{"compound": "triclinic C17H13AgClN3O4S", "space_group": "P-1, no. 2", "method": "r2SCAN+rVV10", "average net Bader charge per Cl atom [e]": -0.20}